Simulation summary

r2SCAN+rVV10 run on Bi2OI4 [P-1], (1-11) surface finished: surface energy = 0.19 J/m²
r²SCAN run on KNbTe₂(0001) surface [P6₃/mmc] finished: surface energy = 0.45 J/m²
r2SCAN+U run on FeNbO4 [P21212], (102) surface finished: surface energy = 1.05 J/m²
r²SCAN run on LiCdTiNbO₆(001) surface [Pc] finished: surface energy = 1.13 J/m²
r²SCAN run on Ni₂RhIr₂(017) surface [Immm] finished: surface energy = 2.36 J/m²
r²SCAN run on FeNi₂(101) surface [I4/mmm] finished: surface energy = 2.50 J/m²
r2SCAN+rVV10 run on Ga₂AsTe(0001) surface [P-3m1] finished: surface energy = 0.13 J/m²
GGA-PBEsol run on TiW(100) surface [Fd-3m] finished: surface energy = 2.74 J/m²
r²SCAN run on TeO₂ (tellurium(IV) oxide) [P3₂21], (10-10) face finished: surface energy = 0.51 J/m²
r²SCAN run on LiY₂Mg₂AlB₁₂(010) surface [Pmm2] finished: surface energy = 2.11 J/m²
r²SCAN run on TaMoN2 [P-6m2], (20-21) surface finished: surface energy = 1.94 J/m²
r²SCAN run on RbTaO3 [R3m], (12-32) surface finished: surface energy = 0.80 J/m²
r²SCAN run on Cu₂AuVSe₄(100) surface [P-42m] finished: surface energy = 0.46 J/m²
r2SCAN+rVV10 run on Ca₃BiTe₂(01-11) surface [P-3m1] finished: surface energy = 0.51 J/m²
r2SCAN+rVV10 run on AlP (aluminum monophosphide) [P6₃mc], (11-20) face finished: surface energy = 1.11 J/m²
r²SCAN run on LuHfB₄(11-24) surface [P6/mmm] finished: surface energy = 2.92 J/m²
r²SCAN run on Ca₃Al₂Sb₄(110) surface [Pnnm] finished: surface energy = 0.57 J/m²
r²SCAN run on AgGaSi₂As₂P₂(021) surface [C2] (remark: may be polar) finished: surface energy = 0.71 J/m²
r2SCAN+rVV10 run on Ag₂ZnSiTe₄(110) surface [I-4] finished: surface energy = 0.56 J/m²
r²SCAN run on In₃AlF₆(10-11) surface [R-3] (remark: perhaps lowered by a distortion) finished: surface energy = 0.25 J/m²
r²SCAN run on K₃As₄OBr₂Cl₄F₇(1-21) surface [P1] finished: surface energy = 0.09 J/m²
r²SCAN run on GdFeNi₂Cu₂(110) surface [Cmmm] finished: surface energy = 1.77 J/m²
r2SCAN+rVV10 run on CsBa₂Ir(061) surface [Cmcm] finished: surface energy = 0.23 J/m²
GGA-PBEsol run on Ba₂La₂Ga₉Al₃Th₂N₁₈(1-10) surface [P1] finished: surface energy = 1.19 J/m²
r²SCAN run on FeCo₂Ni₃Pt₃(20-1) surface [C2] finished: surface energy = 1.91 J/m²
r²SCAN run on Mg₂NiGa(110) surface [F-43m], non-spin-polarized finished: surface energy = 0.72 J/m²
r²SCAN run on Sn₈Si₄TeSe₅S₁₀(100) surface [P1] finished: surface energy = 0.19 J/m²
r²SCAN run on Lu₃YC₃(12-32) surface [R3c] (remark: may be polar) finished: surface energy = 1.67 J/m²
r2SCAN+rVV10 run on InSi₂P(10-1) surface [P2₁] finished: surface energy = 1.12 J/m²
GGA-PBEsol run on La₄Bi₂Sb(310) surface [I-42d] finished: surface energy = 0.88 J/m²
r²SCAN run on LiCu₂Sn(101) surface [Pmmn] finished: surface energy = 0.85 J/m²
r2SCAN+rVV10 run on Ag2HgCl4 [Cmmm], (110) surface (remark: may be polar) finished: surface energy = 0.56 J/m²